r2SCAN predicts that Mg8ZnN6 (space group P6_3/mcm) has a bulk modulus of 121 GPa.